ordered GaP<sub>0.2</sub>As<sub>0.8</sub> (space group I-4m2, #119)
functional: hybrid DFT (HSE06)
remark: without LO-TO splitting
top optical phonon: 361 cm-1

BaNi<sub>2</sub>As<sub>2</sub> (space group P-3m1, #164)
functional: TM
volume: 20.0 Å³/atom

Sr<sub>2</sub>AlVO<sub>6</sub> (space group Fm-3m, #225)
functional: DFT-PBEsol
shear modulus (Hill average): 118.8 GPa
Young's modulus (Hill average): 293.8 GPa
elastic constant C11: 311.7 GPa
elastic constant C12: 122.4 GPa
elastic constant C44: 138.4 GPa

V2CGe (space group P63/mmc)
functional: r²SCAN+SOC
density of states within about 0.2 eV of the Fermi level: 0.606 states/eV per atom

Ga<sub>4</sub>AlAs<sub>3</sub>N<sub>2</sub> (space group C2, #5), at 8 GPa
functional: DFT (r2SCAN)
volume: 16.1 Å³/atom

ordered Sn<sub>0.25</sub>Ge<sub>0.75</sub> (space group P-4m2, #115), +1.12% shear deformation between [110] and [001]
functional: r²SCAN-L
density of states within about 0.2 eV of the Fermi level: 0.039 states/eV per atom

MgCd<sub>2</sub>Zn<sub>2</sub>Se<sub>5</sub> (space group Imm2, #44)
functional: DD-RSH-CAM
computed band gap: 2.59 eV

Sc<sub>4</sub>Y<sub>3</sub>N<sub>7</sub> (space group Immm, #71)
functional: DFT (LDA)
remark: doubtful: it includes the strain energy of another functional's geometry
energy of formation: -2.23 eV/atom

TiP<sub>2</sub>O<sub>6</sub>F<sub>2</sub> (space group P-3m1, #164), (0001) biaxial strain, ε = -1.5%
functional: HSE06+D3
computed band gap: 4.23 eV

CsKIn<sub>2</sub>Pb<sub>2</sub> (space group P4mm, #99), +1.12% shear deformation between [100] and [001]
functional: hybrid DFT (HSE06)
energy relative to the unstrained cell: 0.047 meV/atom
shear stress: 0.046 GPa

CrBr2Cl (space group P1)
functional: rVV10
lowest optical phonon at the zone centre (negative if imaginary): 72.40 cm⁻¹

TiCoSi (space group P4/nmm, #129)
functional: HSE12s
computed band gap: 0.00 eV